Calculated properties

HSE06 predicts that fluorine substituting for nitrogen complexed with zinc substituting for gallium in GaN (charge 0, spin 1/2, about C1 symmetry, nucleus: Ga with 3 N at 1.95 to 1.96 Å, with the most spin) (remark: this charge is never the stable one; the isotropic part lacks core polarization) has an isotropic hyperfine parameter a(⁶⁹Ga) of 2175 MHz and a b(⁶⁹Ga) (axial hf term, A∥ = a + 2b) of 87.5 MHz.
DD-PBE0 on HSE06 geometries predicts that aluminum substituting for silicon complexed with phosphorus substituting for silicon in sinoite (Si₂N₂O) (charge -1, spin 1/2, about C1 symmetry, nucleus: Si with 1 O at 1.62 Å and 3 N at 1.70 to 1.72 Å, 3.03 Å from the atom with the most spin) (remark: this charge is never the stable one) has a ∫(ρ↑ − ρ↓) dV over the atom's Voronoi cell of 0.011 electrons.
optB88-vdW//rev-vdW-DF2 predicts that the reaction Rh(C2H4)2(acac)* → Rh(CH3C(O)CHC(CH2)O)(C2H4)2* + H* on Rh(111) precovered with 1.3 acac per nm² (1.57 nm² cell, acac: acetylacetonate) (remark: the same calculation in rev-vdW-DF2 missed its lab check on clean surfaces' barriers; any barrier to entering the layer is left out) has a transition-state energy referenced to the vapour-phase reactant of -1.79 eV.
harmonic transition-state theory on r²SCAN+rVV10//rev-vdW-DF2 gives the reaction CH2CHCH2* → CH2CHCH* + H* on Co/Si-terminated CoSi(100) precovered with 13.7 Si per nm² (1.17 nm² cell) (remark: the same calculation in rev-vdW-DF2 missed its lab check on clean surfaces' barriers; the surface itself rearranges; the layer rearranges into a higher form than its reference, and a lower one may exist; the slab's lower magnetic state isn't used) a log10 kf(200 °C) in s⁻¹ of -8.4, a log10 kf(300 °C) in s⁻¹ of -4.6, a log10 kf(400 °C) in s⁻¹ of -1.9 and a log10 of the reverse rate coefficient in s⁻¹ per surface site at 300 °C, for unit coverages of the reacting species of -2.4.
r²SCAN predicts that one excess Rh atom in hydrogenated a-SiCN at 21 at.% H (for q = 0, averaged over cells with only the lowest-energy site of each counted) (remark: this method missed its lab check; the glass is a bond-switching model; the guest binds to a flaw of the glass in some cells) has a distance from Rh to its nearest neighbor of 1.65 Å.
HSE06 gives germanium substituting for aluminum complexed with the oxygen vacancy in alpha-Al₂O₃ (μ_tot(q = +3) = 0 μB, μ_tot(q = +2) = 1 μB, q = +3 in a metastable atomic configuration) (remark: one charge is never the lowest (negative U); the pair isn't bound at some charges; the carrier moves to other atoms on the way, and a lower barrier may exist; such barriers missed their lab check, and real ones can be far lower) an electron capture barrier from Marcus theory (initial charge state +3) of 2.46 eV.
LAK ΔSCF on r²SCAN geometries gives a Ga atom (with a share of the trapped electrons; neighbours O at 1.89, 2.01 and 2.04 Å; nearest metal Zn at 2.61 Å; 1.65 Å from the defect) at an O vacancy holding one H (charge -1; as H on metal; the missing O was bonded to 1 Ga and 3 Zn; nearest metals Ga at 1.7 Å, Zn at 1.9 Å, Zn at 2.1 Å, Zn at 2.3 Å and Ga at 3.5 Å) in amorphous Ga-Zn oxide (Ga:Zn = 1:2) (remark: not checked against measurements; a learned potential made the glass; metals trap two of the electrons, and in HSE06 such forms are almost never as stable as charge +1; without the cell's charged background, about 0.2 eV higher per unit of positive charge) a ΔBE(Ga 2p) relative to the Ga mean in the defect-free film of -0.40 eV.
PBEsol on HSE06 geometries gives nitrogen substituting for oxygen complexed with zinc substituting for indium in c-In₂O₃ (charge -1, spin 1/2, on the In site with 6 O at a mean 2.19 Å, about C1 symmetry, nucleus: O with 4 In at 2.17 to 2.20 Å, 2.8 Å from the atom with the most spin) an isotropic ¹⁷O hyperfine constant A_iso of -8.84 MHz, an anisotropic ¹⁷O hyperfine coupling constant b (A∥ = a + 2b) of -6.95 MHz, a ¹⁷O nuclear quadrupole coupling e²Qq/h of 0.72 MHz and a ∫(ρ↑ − ρ↓) dV over the atom's Voronoi cell of 0.041 electrons.